Calculated properties

r2SCAN gives an O atom (bonded to 2 In, 1 Ga and 1 Zn; 3.46 Å from the defect) at interstitial H (charge -1; as H on metal; nearest metals Zn at 1.6 Å, Zn at 1.7 Å, In at 3.2 Å, In at 3.2 Å and Ga at 3.3 Å) in InGaZnO<sub>4</sub> with an amorphous structure (remark: such values missed their lab check; a learned potential made the glass; usually not the lowest form at this charge) a ¹⁷O QCC (C_Q) of -1.77 MHz and a quadrupole asymmetry parameter η of 0.75.